BaB2GeO6 in R-3, P substituting for O, 1 in 24 by GGA-PBEsol => substitution energy E_sub 6.75 eV
BaYF5 in C2/c, Cl substituting for F (2-fold site), 1 in 20 by HSE => calculated largest gap near E_F 8.456 eV, calculated E_gap (HOMO-LUMO) 8.456 eV